{"formula": "Au(100)/Li3TaO4(010) junction", "xc": "r²SCAN+rVV10", "shortest interatomic distance across the interface [angstrom]": 2.59, "interfacial dipole energy [eV]": 1.28}
{"formula": "In(110)/SiGe(110) junction, fit 2", "xc": "r²SCAN+rVV10", "shortest interatomic distance across the interface [angstrom]": 2.63, "interfacial dipole energy [eV]": -0.957}